Simulation summary

AgCaPb2 [#129] by HISS => density of states N(E) averaged over approximately EF ± 0.4 eV 0.377 states/eV per atom
As2GeSc6Te3 [#2], neutral vacancy on the Sc sublattice (next to 3 As and 3 Te), 36-atom supercell by GGA-PBEsol => density of states N(E) averaged over approximately EF ± 0.4 eV 0.298 states/eV per atom
NSbZn [#8] by OFR2 (remark: doubtful: the average over energy may be far from the value at the Fermi level itself, and can even change the other way) => density of states N(E) averaged over approximately EF ± 0.4 eV 0.199 states/eV per atom
Ti3Ta2NbRu6 [I4mm], neutral Ta-on-Ti antisite (site 2 of 3), 24-atom cell by r²SCAN => density of states N(E) averaged over approximately EF ± 0.4 eV 1.110 states/eV per atom
C5MoTa2Zr2 [#12], neutral vacancy on the C sublattice (next to 3 Mo and 3 Zr), 30-atom supercell by MS-B86bl => density of states N(E) averaged over approximately EF ± 0.4 eV 0.328 states/eV per atom
CoNiRuV [#47], neutral vacancy on the Ni sublattice, 32-atom supercell by GGA-PBEsol => density of states N(E) averaged over approximately EF ± 0.4 eV 0.988 states/eV per atom, degree of spin polarisation around EF -5.95 %, net magnetic moment of the simulation cell (spin only) 5.721 μ_B, largest atomic spin magnetic moment 0.671 μ_B
AsSe5Y6 [#12] by GGA-PBEsol => density of states N(E) averaged over approximately EF ± 0.4 eV 0.426 states/eV per atom, GH 40.02 GPa, VRH-averaged elastic modulus E 103.8 GPa, ν (Hill average) 0.297, polycrystalline longitudinal sound velocity 4.808 km s⁻¹, polycrystalline transverse sound velocity 2.585 km s⁻¹
Ge2PdZr2 [#12], neutral vacancy on the Zr sublattice (15-fold site), 30-atom supercell by GGA-PBEsol => density of states N(E) averaged over approximately EF ± 0.4 eV 0.516 states/eV per atom
AlO6ScV2 [#146], neutral H interstitial defect, 40-atom supercell by HSE06 => density of states N(E) averaged over approximately EF ± 0.4 eV 0.041 states/eV per atom, degree of spin polarisation around EF 100 %, net magnetic moment of the simulation cell (spin only) 17 μ_B, largest atomic spin magnetic moment 2.102 μ_B
Al6FeY2 [#225] by GGA-PBEsol (remark: doubtful) => density of states N(E) averaged over approximately EF ± 0.4 eV 0.551 states/eV per atom, degree of spin polarisation around EF -10.92 %, largest atomic spin magnetic moment 0.369 μ_B, M_orb for the most magnetic atomic species 0.018 μ_B
IrTa7 [#200], neutral vacancy on the Ir sublattice, 32-atom supercell by MS-PBEl => density of states N(E) averaged over approximately EF ± 0.4 eV 0.959 states/eV per atom
Ba2O9Ti5 [#123], neutral vacancy on the Ti sublattice (6-fold site), 32-atom supercell by GGA-PBEsol => density of states N(E) averaged over approximately EF ± 0.4 eV 0.331 states/eV per atom
MnFe2Si [Fm-3m] by TM => density of states N(E) averaged over approximately EF ± 0.4 eV 0.750 states/eV per atom, degree of spin polarisation around EF 90.65 %, largest atomic spin magnetic moment 2.416 μ_B
Ni3RuSi4 [#146], neutral O interstitial defect, 32-atom supercell by r²SCAN => density of states N(E) averaged over approximately EF ± 0.4 eV 0.248 states/eV per atom
AlGa2N2P [#156], Sn substitutional on Ga (next to 4 N), site fraction 1/8 by LDA => density of states N(E) averaged over approximately EF ± 0.4 eV 0.150 states/eV per atom
Mo5NbP7Ta [#156], As substitutional on P (site 2 of 7), site fraction 1/21 by HSE06 => density of states N(E) averaged over approximately EF ± 0.4 eV 0.348 states/eV per atom
AsNi2PRh2 [#99], Co substitutional on As, site fraction 1/4 by MS1 => density of states N(E) averaged over approximately EF ± 0.4 eV 0.508 states/eV per atom, degree of spin polarisation around EF -25.31 %, net magnetic moment of the simulation cell (spin only) 4.236 μ_B, largest atomic spin magnetic moment 2.333 μ_B
Co6HfTi2Si6 [Fmmm] by GGA-PBEsol => density of states N(E) averaged over approximately EF ± 0.4 eV 0.602 states/eV per atom
Rh3V [#221] by optB88-vdW => density of states N(E) averaged over approximately EF ± 0.4 eV 0.788 states/eV per atom
BPt2Yb [#180], neutral vacancy on the B sublattice, 36-atom supercell by r²SCAN+SOC (remark: doubtful: the average over energy may be far from the value at the Fermi level itself, and can even change the other way) => density of states N(E) averaged over approximately EF ± 0.4 eV 2.849 states/eV per atom
Al3GaGe2W3 [#5], Cd substitutional on Al (next to 3 Ga, 2 Ge and 5 W), site fraction 1/9 by rev-vdW-DF2 => density of states N(E) averaged over approximately EF ± 0.4 eV 0.317 states/eV per atom
Ba3GaO5 [I4/mcm], F substituting for O (14-fold site), 1 in 20 by r²SCAN => density of states N(E) averaged over approximately EF ± 0.4 eV 0.957 states/eV per atom
AsPtY [#194], neutral native As interstitial, 36-atom supercell by rev-vdW-DF2 => density of states N(E) averaged over approximately EF ± 0.4 eV 0.303 states/eV per atom
CuPt2Y [#139] by GGA-PBEsol => density of states N(E) averaged over approximately EF ± 0.4 eV 0.347 states/eV per atom